With r2SCAN, we obtain for tetragonal Cs3MgH5 (cesium magnesium hydride) (No. 140) a principal EFG component Vzz at the Mg site of -0.47 ×10²¹ V/m², a ηQ(Mg) of 0.00, a magnitude of e²qQ/h at the Mg site of 2.28 MHz and a highest nuclear quadrupole resonance frequency of magnesium of 0.683 MHz.
Calculations on rhombohedral Tl3Sc3HfSe8 (thallium scandium hafnium selenide) (No. 166) with r2SCAN+rVV10 yield a distance between the nearest hafnium and selenium atoms of 2.69 angstrom, a distance between the nearest scandium and selenium atoms of 2.70 angstrom and a distance between the nearest thallium and selenium atoms of 3.24 angstrom.